diamond cubic Si [Fd-3m], Mg interstitial (Mg_i), charge +1, spin 1/2, about Td symmetry, nucleus: Si with 4 Si at 2.34 to 2.44 Å and 1 Mg at 2.50 Å, 2.5 Å from the atom with the most spin, mean of 4 alike; PBEsol on HSE06 geometries (remark: probably depends on the cell's size; sensitive to the k-mesh; the isotropic part lacks core polarization); ²⁹Si Fermi contact term: -28.1 MHz; anisotropic ²⁹Si hyperfine constant b (A∥ = a + 2b): 0.08 MHz
4H-SiC [P63mc], O on C's site next to Ti on Si's site, 4H polytype, charge +1, spin 1/2, on the hexagonal site of C and the quasi-cubic site of Si, about Cs symmetry, nucleus: Si with 4 C at 1.83 to 1.91 Å, 3.11 Å from the atom with the most spin, mean of 2 alike; PBEsol on HSE06 geometries (remark: the isotropic part lacks core polarization); ²⁹Si Fermi contact term: -34.2 MHz; anisotropic ²⁹Si hyperfine constant b (A∥ = a + 2b): -1.25 MHz